Simulation summary

Task: estimate the r²SCAN result for the neutral point defect Pt(Co) (next to 2 Co and 10 Pt) in Co3Pt13 in Amm2 (32-atom cell, Co-rich growth conditions).
Answer: energy of formation 0.32 eV

Task: estimate the HSE06 result for the neutral point defect v(In) (site 1 of 4) in In9MgY2 in P4/mmm (24-atom host supercell, chemical potentials taken from the elemental phases) (remark: doubtful: it includes the strain energy of another functional's geometry).
Answer: energy of formation 0.46 eV

Task: estimate the LDA result for AsRuSb (001) in P21/c (t_film = 11.4 Å).
Answer: work function 4.75 eV

Q: What does WC give for a neutral vanadium antisite on the Al site (site 2 of 2) in Al3GeV12 in Pmmm (32-atom simulation cell)?
A: The electronic density of states near the Fermi level (within about 0.4 eV) is 1.290 states/eV per atom.

Task: estimate the HISS result for an atomically thin sheet of InSbSe in Pm (4-layer).
Answer: calculated electronic band gap 0.82 eV

Q: What does r²SCAN give for CuO in Fm-3m?
A: The unit-cell parameter a is 4.192 Å, the calculated density is 7.170 g/cc, the mean nearest-neighbor separation is 2.096 Å and the mean interatomic distance between copper and its 6 nearest neighbouring atoms is 2.096 Å.
As measured, CuO (C2/c) has a density of 6.48 g/cm³.

Q: What does PBEsol give for As substituting for O in geikielite (MgTiO3) in R-3 (1 in 24)?
A: The total spin moment ms of the cell is 1 Bohr magnetons and the largest local magnetic moment (spin contribution) is 0.352 Bohr magnetons.

Task: estimate the PBEsol result for Bi substituting for Sn (site 1 of 4) in Au3CuSn4 in P-3m1 (1 in 24).
Answer: electronic density of states near the Fermi level (within about 0.4 eV) 0.358 states/eV per atom

Task: estimate the r²SCAN result for the point defect Cl(Te) (next to 3 As and 3 Sn) in As2Sn2Te5 in P-3m1 (1 out of 20) (remark: doubtful: the moment doesn't fit the electron count, so bands are partly filled on this k-mesh).
Answer: total spin moment ms of the cell 0.665 Bohr magnetons and largest local magnetic moment (spin contribution) 0.054 Bohr magnetons

Task: estimate the PBEsol result for the point defect Pt(Ti) in beta-AuTi3 in Pm-3n (1 out of 24).
Answer: energy of substitution -1.08 eV

Task: estimate the HSE06 result for the point defect Zn(In) (site 2 of 2) in Cl6In2RbSc in R3 (1 out of 6) (remark: doubtful).
Answer: calculated widest DOS gap near the Fermi level EF 1.144 eV

Q: What does HSE06 give for AsCa2Cu2P (11-20) in P-6m2 (t_film = 6.1 Å)?
A: The VBM depth below vacuum is 4.51 eV.

Q: What does AM05 give for the point defect Pb(Al) in AgAlS2 in P3m1 (1 out of 9)?
A: The calculated widest DOS gap near the Fermi level EF is 0.864 eV and the calculated energy gap between occupied and unoccupied states is 0.000 eV.
In the lab, undoped AgAlS2 (chalcopyrite, I-42d) shows a band gap of 3.13 eV.

Q: What does r²SCAN give for Al2Co3Ir2Ti in P-4m2?
A: The electronic density of states near the Fermi level (within about 0.4 eV) is 0.430 states/eV per atom, the spin polarization near the Fermi level is -11.95 % and the largest local magnetic moment (spin contribution) is 2.043 Bohr magnetons.

Q: What does PBEsol give for the point defect O(B) in AlB2-type B2Ta in P6/mmm (1 out of 16)?
A: The electronic density of states near the Fermi level (within about 0.4 eV) is 0.261 states/eV per atom.

Task: estimate the r²SCAN result for Mg4Pd3Pt5Zr4 in Cm.
Answer: formation energy from the elements -0.91 eV atom⁻¹

Q: What does HSE06 give for the neutral point defect v(O) in AmClO in P4/nmm (24-atom simulation cell) (remark: doubtful)?
A: The electronic density of states near the Fermi level (within about 0.4 eV) is 0.181 states/eV per atom and the spin polarization near the Fermi level is 100 %.

Task: estimate the r²SCAN+SOC result for Sb substituting for Se in Co3Se4 in I41/amd (1 in 16) (remark: doubtful: it includes the strain energy of another functional's geometry).
Answer: energy of substitution 1.00 eV

Q: What does PET-OMAD-S (machine-learned potential) give for Cl2HRb3 (10-10) in P-3m1 (t_film = 11.7 Å)?
A: The surface energy γ is 0.28 J/m2.

Q: What does PBEsol give for the (010) surface of Cs5H4Br in C2/m (9.1 Å film)?
A: The VBM depth below vacuum is 3.20 eV.

Q: What does HSE06 give for Y5ScAsS5 in P1?
A: The calculated electronic band gap is 0.00 eV.

Task: estimate the r²SCAN result for the point defect Zr(Hf) in AlAuHfNi in P-3m1 (1 out of 8).
Answer: electronic density of states near the Fermi level (within about 0.4 eV) 0.417 states/eV per atom

Q: What does r²SCAN+SOC give for AgW (100) in Cmme (t_film = 7.9 Å)?
A: The work function is 3.99 eV.

Task: estimate the PET-MAD-S 1.6 (machine-learned potential) result for Sn substituting for Sb (site 3 of 3) in Ga6PAs2Sb3 in P1 (1 in 6).
Answer: energy of substitution 0.86 eV

Q: What does r²SCAN give for Ag3RbTe2 (110) in C2/m (t_film = 8.7 Å)?
A: The VBM depth below vacuum is 4.04 eV.

Q: What does DSH give for CaLa2N4Th in I4/mmm?
A: The calculated widest DOS gap near the Fermi level EF is 1.322 eV and the calculated energy gap between occupied and unoccupied states is 1.322 eV.

Q: What does HSE06 give for the point defect As(Cd) in CdIn2O4 in I41/amd (1 out of 4) (remark: doubtful: the cell isn't fully relaxed)?
A: The energy of substitution is 2.67 eV.

Q: What does r²SCAN give for the point defect In(Zn) in AgGaZn in I4mm (1 out of 9) (remark: doubtful)?
A: The energy of substitution is 0.38 eV.

Task: estimate the MACE-MPA-0 (machine-learned potential) result for the point defect Ge(Al) (14-fold site) in Al3Fe4Si in P4/mmm (1 out of 12).
Answer: energy of substitution 0.52 eV

Task: estimate the BEEF-vdW result for the neutral point defect v(Sb) in AuPd2SbSn in P3m1 (30-atom simulation cell).
Answer: electronic density of states near the Fermi level (within about 0.4 eV) 0.375 states/eV per atom

Task: estimate the r²SCAN+rVV10 result for the neutral point defect He(i) in Cu2InO4 in I41/a (28-atom simulation cell).
Answer: electronic density of states near the Fermi level (within about 0.4 eV) 0.204 states/eV per atom, spin polarization near the Fermi level 50.63 % and largest local magnetic moment (spin contribution) 0.561 Bohr magnetons

Task: estimate the rev-vdW-DF2 result for Ba5InAl5 in P-6m2.
Answer: electronic density of states near the Fermi level (within about 0.4 eV) 0.641 states/eV per atom